Calculated properties

Na2CdSnCl6 in R3, S incorporated on the Cl sublattice (S_Cl) (site 1 of 2), on 1 of 24 sublattice sites by r2SCAN+D3(BJ)-ATM -> net spin moment of the cell 1 μB, largest spin moment on one atom 0.232 μB
NbV3Au2 in Amm2 by DFT-r2SCAN -> density 11.51 g/cm³, mean distance to the nearest neighbour 2.655 Å, lattice constant a 3.366 Å, lattice constant b 4.175 Å, lattice constant c 13.13 Å, mean distance from Nb to its 12 nearest neighbours 2.821 Å
Na3TaTe4 in R3m by DFT-HSE06 -> calculated band gap 1.5 eV
rutile SnO2 in P42/mnm, (101) surface, 5.3 Å thick by DFT-HSE06 -> calculated band gap 2.4 eV; vs experiment: SnO2 (P42/mnm): band gap = 3.6 eV (n-type)
V5Mo3 in P4/mmm, (110) surface, 4.3 Å thick by r2SCAN+rVV10 -> calculated band gap 0.0 eV
TiIrPt in P63/mmc, (11-20) surface, 8.7 Å film by optB88-vdW -> work function 4.9 eV
BiSF, O incorporated on the S sublattice (O_S) in a sheet, 14.3% O-doped by HSEsol (remark: doubtful) -> electron affinity 5.0 eV
Ga2Al4As3Sb3 in Pm, neutral Al-on-As antisite (Al_As) (site 1 of 3), 24 atoms/cell by DFT-r2SCAN -> mean outward shift of the defect site's first shell of neighbours 0.034 Å, largest shift of a host atom 0.146 Å